Simulation summary

* monoclinic Li3Mn2C3O9F in Cc: r2SCAN+U largest local moment 4.26 Bohr magnetons, saturation magnetization 0.00 T, lowest energy among non-FM spin configurations, referenced to FM -7 meV per magnetic atom
* monoclinic TiNi2SiO6 in P21/c: r2SCAN+U largest local moment 1.69 Bohr magnetons, saturation magnetization 0.00 T, lowest energy among non-FM spin configurations, referenced to FM -1 meV per magnetic atom